crystal	symmetry	system	theory	result
Pb6STe5	P-3m1	(10-10) surface, 3.9 Å film	HISS+SOC	calculated min. direct gap 0.457 eV
rhombohedral C5 Cr2 Hf2 Nb1	R3m	neutral niobium-on-hafnium antisite defect (site 1 of 2), 40 atoms/cell	PBEsol+DMFT	largest long-lived d-shell local moment in the paramagnetic state 0.993 Bohr magnetons; largest instantaneous d-shell magnetic moment 2.100 Bohr magnetons